Calculated properties

| crystal | symmetry | method | remark | energy relative to the composition-weighted average of LiZnPTe₄ and LiZnPSe₄ in their I4̄ forms [meV atom⁻¹] |
|---|---|---|---|---|
| LiZnPTe₂Se₂ | C2, #5 | HSEsol | doubtful: it includes the strain energy of another functional's geometry | 4.819 |